1. GaAl4As4Sb [Imm2]: DFT-r2SCAN (remark: without LO-TO splitting) ω_max(Γ) 382 cm-1
2. SrPtWO6 [P312, trigonal]: PET-OMAD-S (machine-learned potential) (remark: without LO-TO splitting) ω_max(Γ) 771 cm-1
3. Cd4Zn3S6Se [R3m, rhombohedral], biaxial ε_∥ = +0.5%, (0001) plane: DFT-HSE06 (remark: without LO-TO splitting) ω_max(Γ) 330 cm-1
4. CdHg3Te4 [Amm2], +5.4% shear strain between [001] and [100]: DFT-PBEsol (remark: without LO-TO splitting) ω_max(Γ) 146 cm-1
5. MgNi3Ag2 [P-3m1, trigonal]: EAM (force field) (remark: without LO-TO splitting) ω_max(Γ) 347 cm-1
6. 2H delafossite YCuO2, biaxial ε_∥ = +1%, (0001) plane: DFT-PBEsol (remark: without LO-TO splitting) ω_max(Γ) 728 cm-1
7. Cd2BiSbO6 [R-3], on the lattice of Zn2BiSbO6: DFT-r2SCAN (remark: without LO-TO splitting) ω_max(Γ) 741 cm-1
8. AuAsO4 [C2/c, monoclinic]: DFT-r2SCAN (remark: without LO-TO splitting) ω_max(Γ) 869 cm-1
9. MoAu8 [I4/mmm, tetragonal]: PET-OMat-S (machine-learned potential) (remark: without LO-TO splitting) ω_max(Γ) 151 cm-1
10. full-Heusler TaFe2Al [Fm-3m, cubic], at a pressure of 16 GPa: DFT-PBEsol (remark: without LO-TO splitting) ω_max(Γ) 380 cm-1
11. Ti2SSe3 [P-3m1]: vdW-DF-cx (remark: without LO-TO splitting) ω_max(Γ) 359 cm-1
12. CsNaCdS2 [I-4m2, tetragonal]: DFT-PBEsol (remark: without LO-TO splitting) ω_max(Γ) 290 cm-1
13. NaFeO3 [R-3c, rhombohedral]: DFT-r2SCAN (remark: not the ground state; without LO-TO splitting) ω_max(Γ) 683 cm-1
14. TeSe2 [R-3m, rhombohedral], +1% strain applied along the [1-100] axis: rev-vdW-DF2 (remark: without LO-TO splitting) ω_max(Γ) 208 cm-1
15. KAg2VO4 [I-42m]: DFT-r2SCAN (remark: without LO-TO splitting) ω_max(Γ) 788 cm-1
16. Pb3Bi2Se6 [R-3m, rhombohedral]: rev-vdW-DF2 (remark: without LO-TO splitting) ω_max(Γ) 163 cm-1
17. AgAlSiS4 [I-4], -0.5% biaxial strain in the (001) plane: DFT-r2SCAN (remark: without LO-TO splitting) ω_max(Γ) 524 cm-1
18. Co3Si [P63/mmc], +2.4% uniaxial strain along [0001], other dimensions held: HISS (remark: without LO-TO splitting) ω_max(Γ) 371 cm-1
19. FeNi3Al4 [P4/mmm, tetragonal], biaxial ε_∥ = +1.2%, (100) plane: EAM (force field) (remark: without LO-TO splitting) ω_max(Γ) 277 cm-1
20. CaIr2O6 [P-31m, trigonal]: DFT-PBEsol (remark: without LO-TO splitting) ω_max(Γ) 635 cm-1
21. ordered Cs0.5Rb0.5LiSe [P4mm, tetragonal]: PET-MAD-S 1.6 (machine-learned potential) (remark: without LO-TO splitting) ω_max(Γ) 342 cm-1
22. TmLa2O4I [P4/mmm, tetragonal]: SevenNet-l3i5 (machine-learned potential) (remark: without LO-TO splitting) ω_max(Γ) 530 cm-1
23. BaSrPtI [P21/m]: DFT-r2SCAN (remark: without LO-TO splitting) ω_max(Γ) 134 cm-1
24. InGa2BAs4 [R3m, rhombohedral]: MACE-MPA-0 (machine-learned potential) (remark: without LO-TO splitting) ω_max(Γ) 452 cm-1